Simulation summary

Cd$_{3}$STe$_{2}$ (Cm) ((001) in-plane biaxial strain of +2.4%, no out-of-plane cell relaxation) was studied in PET-OMAD-S (machine-learned potential), where its E(ε) − E(0) equals 10.57 meV atom⁻¹ and its mean in-plane normal stress in the tension-positive convention equals 2.178 GPa.
Within PBE+D3(BJ), Mo$_{2}$S$_{3}$Se (Imm2) (+3% (001) biaxial strain) is found to have an E(ε) − E(0) of 12.11 meV atom⁻¹ and a mean in-plane normal stress in the tension-positive convention of 3.526 GPa.
Within PET-OMAD-S (machine-learned potential), wurtzite silicon carbide ([0001], [1$\bar{1}$00] shear strain component = +1.12%) is found to have an E(ε) − E(0) of 0.666 meV atom⁻¹ and a shear stress of 1.792 GPa.
4H-Ag (P63/mmc) (-1.2% biaxial strain in the (0001) plane) was studied in PET-OMat-S (machine-learned potential), where its E(ε) − E(0) equals 2.594 meV atom⁻¹ and its mean in-plane normal stress in the tension-positive convention equals -1.921 GPa.
Ge$_{2}$SiN$_{4}$ (P2$_{1}$/m) (+1.5% (001) biaxial strain) was studied in PBEsol, where its E(ε) − E(0) equals 5.964 meV atom⁻¹ and its mean in-plane normal stress in the tension-positive convention equals 5.525 GPa.
Li2TaNbO6 (R-3) (-4.5% biaxial strain in the (0001) plane, other dimensions held) was studied in MACE-MPA-0 (machine-learned potential), where its E(ε) − E(0) equals 49.74 meV atom⁻¹ and its mean in-plane normal stress in the tension-positive convention equals -17.79 GPa.
Within rev-vdW-DF2, Mo$_{4}$S$_{5}$SeTe$_{2}$ (P3m1) (-4.5% (0001) biaxial strain) is found to have an E(ε) − E(0) of 64.76 meV atom⁻¹ and a mean in-plane normal stress in the tension-positive convention of -12.27 GPa.
K$_{5}$CuSb$_{2}$ (R$\bar{3}$m) (+1.2% (0001) biaxial strain) was studied in LDA, where its E(ε) − E(0) equals 1.601 meV atom⁻¹ and its mean in-plane normal stress in the tension-positive convention equals 0.623 GPa.
Within MACE-MPA-0 (machine-learned potential), NiMn$_{2}$SnO$_{6}$ (R3) (-1.5% (0001) biaxial strain) is found to have an E(ε) − E(0) of 5.228 meV atom⁻¹ and a mean in-plane normal stress in the tension-positive convention of -5.128 GPa.
dicopper tin trisulfide (Cc) (+2% (001) biaxial strain) was studied in LDA, where its E(ε) − E(0) equals 7.180 meV atom⁻¹ and its mean in-plane normal stress in the tension-positive convention equals 2.971 GPa.
Within PET-OMat-S (machine-learned potential), Ba$_{2}$TiSnO$_{6}$ (P4/mmm) (+3% [110] uniaxial strain) is found to have an E(ε) − E(0) of 8.812 meV atom⁻¹ and a uniaxial tensile stress (negative in compression) of 6.674 GPa.
Within SevenNet-0 (machine-learned potential), CrZrCN (R3m) ((0001) in-plane biaxial strain of -1.5%, no out-of-plane cell relaxation) (remark: not the ground state) is found to have an E(ε) − E(0) of 7.234 meV atom⁻¹ and a mean in-plane normal stress in the tension-positive convention of -7.230 GPa.
cubic zinc telluride (+1% (001) biaxial strain) was studied in SevenNet-0 (machine-learned potential), where its E(ε) − E(0) equals 0.824 meV atom⁻¹ and its mean in-plane normal stress in the tension-positive convention equals 0.444 GPa.
MgZnO$_{2}$ (Pmc2$_{1}$) (+3% [100] uniaxial strain) was studied in rigid-ion Morse (force field), where its E(ε) − E(0) equals 2.674 meV atom⁻¹ and its uniaxial tensile stress (negative in compression) equals 2.333 GPa.
Within PBEsol, rhombohedral barium titanate (R3m) (+1.6% axial strain along [0001] at fixed cross-section) is found to have an E(ε) − E(0) of 2.145 meV atom⁻¹ and a uniaxial tensile stress (negative in compression) of 3.611 GPa.
Within MACE-MPA-0 (machine-learned potential), InSnO$_{3}$Br (Pmmm) ((001) in-plane biaxial strain of +2.4%, no out-of-plane cell relaxation) is found to have an E(ε) − E(0) of 13.59 meV atom⁻¹ and a mean in-plane normal stress in the tension-positive convention of 5.096 GPa.